When the reaction O-H* + HfI4 → O-HfI3* + HI on hydroxylated m-ZrO$_2$(-111) slab carrying 4.5 bridging OH per nm² (1.33 nm² cell) is calculated with rev-vdW-DF2//r2SCAN+rVV10 (remark: not checked against measurements; other bonds change too), the energy change of reaction from isolated reactants to adsorbed products is -1.80 eV, the ΔE$_r$ for non-interacting reactants going to non-interacting products is -1.29 eV and the product desorption energy is 0.51 eV.
When the reaction P-O + HF → P-F + H-O of one molecule with one P-O bond in phosphosilicate glass with one P to eight Si (modelled as Si32P4O74) (at one 1.59 Å bond picked for a low product, with the attacked P bonded to 4 O, and the leaving O to 2 P at an angle of 132° to the bond) is calculated with rev-vdW-DF2 on r2SCAN+rVV10 geometries (remark: the same calculation in r2SCAN+rVV10 missed its lab check on reaction energies; the glass is a bond-switching model), the energy change on reaction, starting from the free gas and the gas-free glass (negative when favoured) is -0.51 eV.
We ran r2SCAN+rVV10//rev-vdW-DF2 on the reaction CN* → C* + N* on Al/Ni-terminated NiAl(110) precovered with 10.7 O per nm² (0.94 nm² cell) (remark: not checked against measurements; the surface itself rearranges) and found that its reaction energy relative to isolated adsorbed species, without coadsorbate interactions is 0.03 eV.
When Al(CH$_3$)$_3$(a) → Al(CH$_3$)$_2$(a) + CH$_3$(a), CoAl(110), Al/Co termination is calculated with r2SCAN+rVV10//rev-vdW-DF2 (remark: this method puts whole depositions too far uphill; the slab's lower magnetic state isn't used), the reaction energy relative to isolated adsorbed species, without coadsorbate interactions is -0.49 eV.
We ran RPBE//rev-vdW-DF2 on the elementary step H$_2$(ads) + F(ads) → HF(ads) + H(ads) on Rh(111) (remark: not checked against measurements) and found that its reaction energy relative to isolated adsorbed species, without coadsorbate interactions is -0.66 eV.
When the reaction AcOH → C2H3O2* + H* (by C-H scission; AcOH = acetic acid) on pristine Cu(111) (0.88 nm² cell) is calculated with RPBE//r2SCAN+rVV10 (remark: not checked against measurements), the energy change of reaction from isolated reactants to adsorbed products is 1.26 eV.
We ran RPBE//rev-vdW-DF2 on *Ta(CH$_3$O)$_2$ → *Ta(CH$_3$O) + *CH$_3$O on the Al-terminated (110) facet of Al$_3$Ta (remark: this method puts whole depositions too far uphill) and found that its reaction energy relative to isolated adsorbed species, without coadsorbate interactions is 0.00 eV.
We ran RPBE//rev-vdW-DF2 on the reaction MoF6* + SiCl3* → MoF5* + SiCl3F* on Si-terminated Mo3Si(110) (remark: this method puts whole depositions too far uphill) and found that its reaction energy relative to isolated adsorbed species, without coadsorbate interactions is -0.13 eV.
We ran r2SCAN+rVV10//rev-vdW-DF2 on the reaction CH3CH2CH2CH* → CH3CH2CH2C* + H* on Ru(0001) (remark: not checked against measurements) and found that its reaction energy relative to isolated adsorbed species, without coadsorbate interactions is -0.80 eV.
We ran rev-vdW-DF2//r2SCAN+rVV10 on the etch step (*AsF)(*F)GaF2 → the surface without it + GaF3(g) (GaF3 leaving; once the site has reacted with 3 F2) on clean (110) surface of GaAs (1.35 nm² cell) (remark: not checked against measurements) and found that its overall reaction energy to the desorbed products is 1.22 eV.
We ran HSE06-D3(BJ)//r2SCAN+rVV10 on the reaction O-H* + MoOCl4 → O-MoCl4(OH)* on low-cristobalite SiO$_2$(101) carrying 4.9 single (non-geminal) silanols per nm² (1.63 nm² cell) (remark: not checked against measurements) and found that its energy change of reaction from isolated reactants to adsorbed products is -0.36 eV.
When the reaction C2* → 2 C* on Ru/Si-terminated CsCl-type RuSi(110) is calculated with r2SCAN+rVV10//rev-vdW-DF2 (remark: not checked against measurements), the reaction energy relative to isolated adsorbed species, without coadsorbate interactions is -0.17 eV.
When the reaction dmap* + NH3* → Hdmap* + NH2* on Ni(111) (Hdmap: 1-dimethylamino-2-propanol, dmap: 1-dimethylamino-2-propoxide) is calculated with RPBE//rev-vdW-DF2 (remark: not checked against measurements), the reaction energy relative to isolated adsorbed species, without coadsorbate interactions is 0.65 eV.
We ran HSE06-D3(BJ)//r2SCAN+rVV10 on the reaction NH2* + EtSH → SEt* + NH3 (EtSH = ethanethiol) on amorphous Si$_3$N$_4$ with surface densities of 4.3 NH$_2$ and 4.3 NH per nm² (1.16 nm² cell) (remark: not checked against measurements; its edge-sharing tetrahedra may be unusually reactive; one patch of a glass that a learned potential made; the slab has a lower form) and found that its energy change of reaction from isolated reactants to adsorbed products is -0.85 eV, its ΔE$_r$ for non-interacting reactants going to non-interacting products is -0.30 eV and its product desorption energy is 0.54 eV.
We ran RPBE//rev-vdW-DF2 on the surface reaction TiCl$_4$* + AlI$_2$* → AlClI$_2$* + TiCl$_3$* on the Al-terminated γ-TiAl(110) surface (remark: this method puts whole depositions too far uphill; may include the slab's own magnetism) and found that its reaction energy relative to isolated adsorbed species, without coadsorbate interactions is 0.29 eV.
When CH$_3$CH$_2$CH$_2$CH* dissociation to CH$_3$CH$_2$CH$_2$C* and H* on NiSi(010) with mixed Ni/Si termination (indexed with b < a < c) is calculated with RPBE//rev-vdW-DF2 (remark: not checked against measurements), the reaction energy relative to isolated adsorbed species, without coadsorbate interactions is 0.32 eV.
When the reaction Al(CH3)2ClF* + RhF5* → Rh(CH3)F5* + Al(CH3)ClF* on Al/Rh-terminated RhAl(110) is calculated with rev-vdW-DF2 (remark: this method puts whole depositions too far uphill), the reaction energy relative to isolated adsorbed species, without coadsorbate interactions is 0.78 eV.
When the reaction CH2OH* → CHOH* + H* on Pt(111) is calculated with RPBE//rev-vdW-DF2 (remark: not checked against measurements), the reaction energy relative to isolated adsorbed species, without coadsorbate interactions is -0.10 eV.
We ran r2SCAN+rVV10 on the reaction OH* + aniline → NHPh* + H2O on Si(100)-2×1 fully covered by H–Si–Si–OH dimers with the same orientation along the row (1.18 nm² cell) (remark: not checked against measurements) and found that its energy change of reaction from isolated reactants to adsorbed products is -0.31 eV, its ΔE$_r$ for non-interacting reactants going to non-interacting products is 0.31 eV and its product desorption energy is 0.62 eV.
We ran RPBE//rev-vdW-DF2 on *OSiO → *SiO + *O on Al$_3$Ti(110) (Al-terminated) (remark: not checked against measurements; the surface itself rearranges) and found that its reaction energy relative to isolated adsorbed species, without coadsorbate interactions is -0.03 eV.
We ran rev-vdW-DF2 on the reaction SiH2OC(CH3)(CHC(CH3)(O))* → acac* + SiH2* on Si-terminated CoSi2(111) (acac: acetylacetonate) (remark: not checked against measurements) and found that its reaction energy relative to isolated adsorbed species, without coadsorbate interactions is 0.34 eV.
We ran r2SCAN+rVV10 on the reaction O-H* + HfCp(NMe2)3 → O-Hf(C5H5)(NMe2)2* + HNMe2 (HfCp(NMe2)3 = (cyclopentadienyl)tris(dimethylamido)hafnium) at a full inhibitor layer of butylamine (bound by BuNH2 + OH* → C4H10N* + H2O; 4.2 per nm²), less one molecule per cell, on non-crystalline HfO$_2$ with 6.7 surface OH groups per square nanometer (1.19 nm² cell) (remark: not checked against measurements; a surface atom is drawn up, over an unknown barrier; one patch of a glass that a learned potential made; the separated products may be too high) and found that its ΔE$_r$ for non-interacting reactants going to non-interacting products is 0.09 eV.
We ran RPBE//r2SCAN+rVV10 on the reaction Cl* + H* → HCl(g) (recombinative desorption) at neighbouring atoms of two dimers in one row (Si-Cl and Si-H) on otherwise clean Si(001)-2×1, with one P atom in the nearest like top site that isn't bonded to the site (2.36 nm² cell) (remark: not checked against measurements) and found that its reaction energy ΔE$_r$ to the isolated products is 2.12 eV.
When the reaction CHOH* → CH* + OH* on Co/Si-terminated CoSi(100) is calculated with RPBE//rev-vdW-DF2 (remark: not checked against measurements), the reaction energy relative to isolated adsorbed species, without coadsorbate interactions is -0.91 eV.
When *Mo(HCl)(NH)Cl$_3$ → *Mo(NH)Cl$_3$ + *HCl on β-Mo$_2$N(001) (Mo/N-terminated) is calculated with RPBE//rev-vdW-DF2 (remark: this method puts whole depositions too far uphill; the program warned about an electronic state), the reaction energy relative to isolated adsorbed species, without coadsorbate interactions is 0.06 eV.
We ran RPBE//rev-vdW-DF2 on SiH$_3$SiH$_2$(a) → SiH$_3$(a) + SiH$_2$(a) at the Si-terminated WSi$_2$(112) surface, tetragonal polymorph (remark: not checked against measurements) and found that its reaction energy relative to isolated adsorbed species, without coadsorbate interactions is -0.44 eV.
When the reaction IrO(MeCp)* → IrO* + (MeCp)* on Ir(211) is calculated with r2SCAN+rVV10//rev-vdW-DF2 (remark: this method puts whole depositions too far uphill), the reaction energy relative to isolated adsorbed species, without coadsorbate interactions is -1.03 eV.
When MoBr$_4$* + H* → MoBr$_3$* + HBr* on Si-terminated tetragonal MoSi$_2$(112) is calculated with r2SCAN+rVV10//rev-vdW-DF2 (remark: this method puts whole depositions too far uphill), the reaction energy relative to isolated adsorbed species, without coadsorbate interactions is -0.09 eV.
We ran PBE0-D3(BJ) on r2SCAN+rVV10 geometries on the reaction Si-CH3 + H2 → Si-H + CH4 of one molecule with one Si-CH3 bond in hydrogenated amorphous SiC with 42 atomic percent hydrogen (simulated as Si$_{40}$C$_{44}$H$_{60}$) (at one 1.86 Å bond picked as typical, with the attacked Si bonded to 4 C, and the leaving C to 3 H and 1 Si at angles of 107°, 113° and 114° to the bond) (remark: the same calculation in r2SCAN+rVV10 missed its lab check on reaction energies; the glass is a bond-switching model) and found that its reaction energy (relative to the gas-phase molecule and pristine glass, by-product in the gas phase, negative if exothermic) is -0.22 eV.
We ran RPBE//r2SCAN+rVV10 on the ligand transfer O* + NbF5 → O-NbF4* + F*, which hands F to a top Ga atom (originally bonded to 3 O) on clean (010) facet of β-Ga$_2$O$_3$ (1.37 nm² cell) (remark: not checked against measurements; the surface is metastable, as it has a lower form) and found that its ΔE$_{rxn}$ (separated reactants → product) is -2.70 eV.
When the etch step XeF2(g) → F (on 3 Pd) + XeF (on 1 Pd) (XeF2 breaking its Xe-F bond) on pristine Pd(111) surface (1.05 nm² cell) is calculated with rev-vdW-DF2//r2SCAN+rVV10 (remark: not checked against measurements; its electronic state is in doubt), the ΔE$_{rxn}$ (separated reactants → product) is -1.38 eV.
We ran rev-vdW-DF2 on Al(acac)Cl* → Al(acac)* + Cl* on the Al/Sc-terminated Al$_3$Sc(111) surface (acac: acetylacetonate) (remark: this method puts whole depositions too far uphill) and found that its reaction energy relative to isolated adsorbed species, without coadsorbate interactions is 0.15 eV.